1. SrAg6As2 (P4/mmm), neutral As vacancy, 36-atom cell: MN15-L DOS within ~0.4 eV of E_F 0.287 states/eV per atom